## Ca2YGa3HfSi2O14 [C2, #5]
HSE06, of the electrons alone, at long wavelengths results
birefringence δ: 0.045
refractive index: 1.777

## strontium lead tungsten oxide (SrPbW2O8) [I-4, #82]
r2SCAN+rVV10 results
magnetization M: 0.00 Bohr magnetons per atom

## GaAsO4 [Pnma, #62]
r2SCAN+rVV10 results
bulk modulus: 105 GPa

## ThP2O7 [Pca21]
DFT-HSE06 results
calculated band gap: 7.21 eV

## Zr-Pd-Hg compound ZrPdHg [Pnma, #62], (210) facet
the study of adsorption in HSE06 (starting from r2SCAN's structures) results
HSE06-calculated hydrogen adsorption energy ΔE_H: -0.58 eV
OH adsorption energy (HSE06): -1.51 eV
HSE06-calculated ΔE_H* − ΔE_OH*: 0.93 eV

## KBiS2 [R-3m]
r2SCAN+rVV10 results
magnetization M: 0.00 Bohr magnetons per atom

## rubidium scandium iodide (RbScI3) [P6_3/mmc, #194]
r2SCAN+rVV10 results
volume per atom: 38.8 Å^3/atom

## Ba3Sc2O5F2 [I4/mmm]
DFT-r2SCAN results
enthalpy of formation: -3.66 eV atom⁻¹

## Sn7Nb4O24 [P2/m]
DFT-HSE06 results
calculated band gap: 3.76 eV

## Li2Tl2GeS4 [C222, #21]
DD-RSH-CAM with spin-orbit coupling results
calculated band gap: 3.39 eV

## palladium indium telluride (Pd5InTe2) [I4/mmm, #139]
DFT-r2SCAN results
bulk modulus: 49 GPa

## ThSi3N [P-3m1, #164]
DFT-HSE06 results
calculated direct gap E_g^dir: 1.28 eV
calculated fundamental gap including spin–orbit effects: 0.91 eV

## rubidium copper zirconium sulfide (RbCuZrS3) [P2_1/m, #11]
DFT-r2SCAN results
volume per atom: 23.7 Å^3/atom

## LaCuAsO [P4/nmm, #129]
DFT-r2SCAN results
volume per atom: 17.9 Å^3/atom

## CsSe4S5 [P-1, #2]
DFT-PBEsol results
crystallographic density D_x: 3.75 g/cm3

## aluminum tungsten oxide (Al2WO6) [Pbcn, #60], (010) facet
DFT-r2SCAN results
ionization potential: 6.46 eV